DFT results

compound, system, method, remark, result
amorphous InGaZnO4 surface carrying 6.9 × 10¹⁴ OH/cm², "band of the bend of OH bonded to two Zn (one mode per cell) at the reacting site before the step O-H* + WF6 → O-WF5* + HF, in-plane cell area of 1.2 nm²", r2SCAN+rVV10, "such values missed their lab check in r2SCAN+rVV10; one small patch, and a learned potential made the glass", wave number (harmonic) 766 cm-1; harmonic band position after H → D exchange 567 cm-1
2H-aluminum nitride, "S replacing N, M_tot = 0 μ_B at q = +1, M_tot = 1 μ_B at q = 0", HISS, such values missed their lab check, Franck–Condon relaxation energy in charge state +1 after a vertical transition from charge state 0 1.53 eV; dimensionless Huang–Rhys coupling constant S for the defect relaxing in charge state +1 from its charge 0 geometry 26; effective vibrational energy ħΩ of the charge +1 state along the +1/0 configuration coordinate 56 meV; effective vibrational energy ħΩ of the charge 0 state along the +1/0 configuration coordinate 58 meV; luminescence band width at 0 K for capture of a hole by the defect with charge 0 0.74 eV